ZrO2:Zn (Pca2₁, 9.38% cation-site substitution, 4.69% of O sites vacant for charge balance), zero stress, single Zr29Zn3O61 SQS, single domain, axis 1 ∥ long axis, axis 3 ∥ P (fluorite reference) by r2SCAN+rVV10 (remark: not checked against measurements) -> stiffness coefficient C44 63 GPa, stiffness coefficient C55 69 GPa, stiffness coefficient C66 89 GPa
silicon-I, Re(Si) center, charge +1, spin 1, about Td symmetry, nucleus: Si with 4 Si at 2.35 to 2.36 Å, 4.54 Å from the atom with the most spin, mean of 12 alike by HSE06 hybrid DFT (remark: a mean over unlike nuclei or directions; the isotropic part lacks core polarization) -> ²⁹Si isotropic hf coupling (Axx + Ayy + Azz)/3 0.91 MHz, ²⁹Si dipolar hyperfine coupling T (A∥ = a_iso + 2T) -0.19 MHz
Ir in Fm-3m, B step (close-packed, with a triangular microfacet) on the (111) surface, unreconstructed, one layer high, from the vicinal (775) surface with terraces 14.9 Å wide, for the Ir atom with 11 neighbours within 3.25 Å by GGA-PBEsol -> outward displacement from the bulk position normal to the vicinal surface 0.08 Å, average bond length change relative to bulk 0.3 %, occupied d-band center relative to the Fermi level -3.54 eV
amorphous In-Ga-Zn oxide (In:Ga:Zn = 2:1:3), O atom (bonded to 2 In and 2 Zn; 2.99 Å from the defect) at an O vacancy holding one H (charge +1; as H on metal; the missing O was bonded to 1 In, 1 Ga and 2 Zn; nearest metals Ga at 1.8 Å, Zn at 2.0 Å, Zn at 2.4 Å, In at 2.6 Å and Zn at 3.5 Å) by LAK on r2SCAN geometries (remark: such values missed their lab check; a learned potential made the glass) -> C_Q(¹⁷O) 5.18 MHz
gaseous ZnBr2⁻, doublet, anion of: zinc dibromide by ωB97X-D3(BJ) -> Hirshfeld charge on Zn 0.02 e, q_Hirshfeld per Br atom -0.51 e, Hirshfeld Nα − Nβ for the Zn atom 0.77, spin population (Hirshfeld) of each bromine atom 0.12
SiH2I2/fluorinated m-ZrO2(-111) (18.0 F nm⁻²), intact molecule, surface coverage 0.75 nm^-2 by r2SCAN+rVV10 (remark: the surface is metastable, as it has a lower form) -> deformation energy of the surface 0.03 eV, adsorbate strain energy (distortion/interaction analysis) 0.01 eV, interaction energy of the deformed adsorbate and surface -0.57 eV, nonlocal dispersion contribution to the adsorption energy -0.37 eV, ΔE_ZPE on adsorption 0.01 eV, maximum adsorbate vibrational wavenumber (harmonic approximation) 2278 cm-1
gas-phase dissociative electron attachment e⁻ + GaH(NMe3) → GaH⁻ + NMe3 by CCSD(T)//ωB97X-D3(BJ) (remark: not checked against measurements) -> reaction threshold energy from thermochemistry at 0 K 0.51 eV
SiOCH, modeled as methylated amorphous SiO2 with 2.8 Si-CH3 and 1.4 OH per nm², reaction O-H* + GeCl4 → O-GeCl3* + HCl, supercell area of 1.45 nm² by rev-vdW-DF2//r2SCAN+rVV10 (remark: not checked against measurements; one patch of a glass that a learned potential made; the slab may have a lower form) -> reaction energy from the separated reactants to the adsorbed products -0.18 eV, reaction energy from the separated reactants to the separated products 0.09 eV, by-product desorption energy 0.26 eV